Simulation summary

[hybrid DFT (HSE06)] HfZrTi2O8 [Pmm2], neutral native zirconium interstitial, cell size N_atoms = 24 (remark: doubtful): net spin moment of the cell = 0.500 μB, largest spin moment on one atom = 0.324 μB
[LAK] ordered In0.75Ga0.25P [Cm], neutral indium-site vacancy (site 1 of 3), cell size N_atoms = 32 (remark: doubtful: the moment doesn't fit the electron count, so bands are partly filled on this k-mesh): net spin moment of the cell = 1.518 μB, largest spin moment on one atom = 0.273 μB
[DFT (PBEsol)] ordered Sc0.25Al0.75N [Pm-3m], neutral aluminum-site vacancy, cell size N_atoms = 32 (remark: doubtful): net spin moment of the cell = 0.166 μB, largest spin moment on one atom = 0.025 μB
[DFT (PBE)] W4Se5S3 [Cm], Bi substituting for Se (site 3 of 5), 1 in 10 (remark: doubtful: the moment doesn't fit the electron count, so bands are partly filled on this k-mesh): net spin moment of the cell = 0.777 μB, largest spin moment on one atom = 0.202 μB
[DFT (PBEsol)] MgGaAlO4 [Imma], neutral magnesium-site vacancy, cell size N_atoms = 28 (remark: doubtful): net spin moment of the cell = 2 μB
[rev-vdW-DF2] 2H-MoS2, neutral molybdenum-site vacancy, cell size N_atoms = 24 (remark: doubtful: the moment doesn't fit the electron count, so bands are partly filled on this k-mesh): net spin moment of the cell = 1.871 μB, largest spin moment on one atom = 0.237 μB
[DFT (PBEsol)] KBBF (KBe2BO3F2), neutral potassium-site vacancy, cell size N_atoms = 36: net spin moment of the cell = 0.999 μB, largest spin moment on one atom = 0.076 μB
[DFT (PBE)] Al2NP [R3m], substitutional magnesium impurity at the aluminum site (4-fold site), sublattice concentration 1/14 (remark: doubtful: the moment doesn't fit the electron count, so bands are partly filled on this k-mesh): net spin moment of the cell = 0.629 μB, largest spin moment on one atom = 0.056 μB
[DFT (r2SCAN)] HfO2 [P42/nmc], substitutional nitrogen impurity at the oxygen site, 25% N doping, -2% biaxial strain in the (001) plane (remark: doubtful: the moment doesn't fit the electron count, so bands are partly filled on this k-mesh): net spin moment of the cell = 0.796 μB, largest spin moment on one atom = 0.470 μB
[DFT (PBEsol)] GaP, substitutional lead impurity at the gallium site, sublattice concentration 1/16 (remark: doubtful): net spin moment of the cell = 0.000 μB, largest spin moment on one atom = 0.000 μB
[PBE+D3] InAl5N6 [Cm], substitutional magnesium impurity at the aluminum site (site 5 of 5), sublattice concentration 1/15: net spin moment of the cell = 0.928 μB, largest spin moment on one atom = 0.174 μB
[DFT (PBE)] CdZn5S6 [P3m1], neutral zinc-site vacancy (site 3 of 5), cell size N_atoms = 36 (remark: doubtful: the moment doesn't fit the electron count, so bands are partly filled on this k-mesh): net spin moment of the cell = 0.684 μB, largest spin moment on one atom = 0.062 μB